{"compound": "Ba3PtPd4Au4", "space_group": "P2", "method": "DFT-PBEsol", "electronic DOS in a window of about ±0.4 eV centered on the Fermi energy [states/eV per atom]": 0.319}
{"compound": "Sc₈Bi₃AsTe₄", "space_group": "R3̄m", "method": "BEEF-vdW", "electronic DOS in a window of about ±0.4 eV centered on the Fermi energy [states/eV per atom]": 0.569}
{"compound": "Pd₂AgSn", "space_group": "P4/mmm", "system": "cadmium dopant on a palladium site (next to 8 Pd and 4 Sn), 1 in 16", "method": "DFT-r2SCAN", "electronic DOS in a window of about ±0.4 eV centered on the Fermi energy [states/eV per atom]": 0.451}
{"compound": "YbRh2", "space_group": "Fd-3m", "system": "neutral Yb vacancy, 24-atom cell", "method": "DFT-HSE06", "electronic DOS in a window of about ±0.4 eV centered on the Fermi energy [states/eV per atom]": 0.871, "spin polarisation in the vicinity of the Fermi level [%]": -1.04, "largest atomic spin magnetic moment [μB]": 0.983}
{"compound": "Ti5C3P2", "space_group": "R-3m", "system": "B substituting for C (site 1 of 2), 1 in 12", "method": "DFT-HSE06", "electronic DOS in a window of about ±0.4 eV centered on the Fermi energy [states/eV per atom]": 0.320}
{"compound": "Ta3Mo5", "space_group": "I4mm", "system": "V substituting for Ta (next to 8 Mo and 6 Ta), 1 in 12", "method": "DFT-PBEsol", "electronic DOS in a window of about ±0.4 eV centered on the Fermi energy [states/eV per atom]": 0.530}
{"compound": "HfRe₂", "space_group": "P6₃/mmc", "method": "AM05", "electronic DOS in a window of about ±0.4 eV centered on the Fermi energy [states/eV per atom]": 0.860}
{"compound": "Cu₃AuIn₅Sn₃", "space_group": "Cm", "method": "DFT-HSE06", "electronic DOS in a window of about ±0.4 eV centered on the Fermi energy [states/eV per atom]": 0.295, "mixing enthalpy with respect to I4̄2m Au₄In₅Sn₃ and I4̄2m Cu₄In₅Sn₃ [meV per atom]": 3.348}
{"compound": "TiPtPd", "space_group": "Pnma", "system": "neutral titanium on the palladium site, 24-atom cell", "method": "DFT-HSE06", "electronic DOS in a window of about ±0.4 eV centered on the Fermi energy [states/eV per atom]": 0.437}
{"compound": "Mg₆YAg₄", "space_group": "P6̄m2", "system": "calcium dopant on a magnesium site (4-fold site), 1 in 18", "method": "DFT (LDA)", "electronic DOS in a window of about ±0.4 eV centered on the Fermi energy [states/eV per atom]": 0.463}
{"compound": "Ca2Pd3NiAs4", "space_group": "P-4m2", "method": "r2SCAN+rVV10", "electronic DOS in a window of about ±0.4 eV centered on the Fermi energy [states/eV per atom]": 0.484}
{"compound": "Sr₃Ag", "space_group": "R3̄c", "method": "SG4", "electronic DOS in a window of about ±0.4 eV centered on the Fermi energy [states/eV per atom]": 0.917}
{"compound": "Ti₃PtSi₄", "space_group": "Pm", "system": "neutral platinum monovacancy, 32-atom cell", "method": "DFT-r2SCAN", "electronic DOS in a window of about ±0.4 eV centered on the Fermi energy [states/eV per atom]": 0.546}
{"compound": "Cu₂Al₃", "space_group": "P3̄m1", "system": "tin dopant on an aluminum site (6-fold site), 1 in 18", "method": "vdW-DF-cx", "electronic DOS in a window of about ±0.4 eV centered on the Fermi energy [states/eV per atom]": 0.281}
{"compound": "Ca₂AgAl₇", "space_group": "P4mm", "system": "magnesium dopant on a silver site, 1 in 4", "method": "DFT (LDA)", "electronic DOS in a window of about ±0.4 eV centered on the Fermi energy [states/eV per atom]": 0.273}
{"compound": "TiB", "space_group": "Pnma", "system": "Al substituting for B, 1 in 16", "method": "DFT-r2SCAN", "electronic DOS in a window of about ±0.4 eV centered on the Fermi energy [states/eV per atom]": 0.495}